Computed values

1. surface reaction Al(C2H5)3* + ZrCl4* → Al(C2H5)3Cl* + ZrCl3* on Al-terminated D0_23-ZrAl3(110): rev-vdW-DF2 (remark: further bonds break past the saddle) Zr-Cl distance in the transition state (breaking bond) 3.38 Å, Al-Cl distance in the transition state (forming bond) 3.33 Å, magnitude of the transition state's imaginary frequency (rigid slab) 65 cm-1, net Bader charge on the adsorbate in the transition state -1.95 e, zero-point correction to the forward barrier -0.01 eV